Formula & Symmetry & System & Functional & Remark & Result \\
\hline
orthorhombic HfO5Y2 & Cmcm & - & GGA-PBE & - & computed electronic band gap 4.3 eV \\
monoclinic C3GeSi6Sn2 & Cm & - & r²SCAN & - & heat of formation 0.4 eV/atom \\
orthorhombic GaSbTi & Fdd2 & (100) facet, 6.7 Å slab & LDA & - & work function φ 4.4 eV \\
tetragonal Al2GaN3 & I4/mmm & O-on-N substitution (next to 2 Al and 4 Ga), substituted fraction x = 1/15 & RPBE & doubtful: it includes the strain energy of another functional's geometry & energy of substitution -1.0 eV \\
ZrS2 & P21/c & - & GGA-PBEsol & - & shortest interatomic contact 2.477 Å \\
hcp Au & P63/mmc & (0001) surface, 21.9 Å film & GGA-PBEsol & - & density of states within about 0.2 eV of the Fermi energy 0.312 states/eV per atom \\
rhombohedral Al2Li3 & R-3m & (0001) facet, 9.4 Å slab & GGA-PBE & - & density of states within about 0.2 eV of the Fermi energy 0.448 states/eV per atom \\
monoclinic MoSi4Ti & P2/c & (001) facet, 5.9 Å slab & LDA & - & work function φ 4.8 eV \\
Fe4Ni & C2/m & - & GGA-PBE & doubtful: it includes the strain energy of another functional's geometry & heat of formation 0.0 eV/atom \\
rhombohedral MoSTe & R3m & ultrathin sheet, 1L nanosheet & LDA & doubtful & ionisation energy 4.7 eV \\
Y3TlP4 & Pm-3m & - & GGA-PBEsol & - & lattice parameter a 5.631 Å \\
Bi2InSbS2Te4 & - & Mg substituting for Bi (site 2 of 2) in a sheet, 1 in 4 & GGA-PBEsol & doubtful & work function φ 5.5 eV \\